Simulation summary

Within rev-vdW-DF2//r2SCAN+rVV10, the removal of one surface atom as H2O(g) on α-quartz SiO2(10-10) with 7.6 vicinal silanols per nm², after adsorbing 0.8 HCl per nm² (surface area of 1.31 nm² per cell) (remark: not checked against measurements; an upper bound) is found to have a minimum removal energy over the sites sampled, any ligands coming from the surface of 0.88 eV.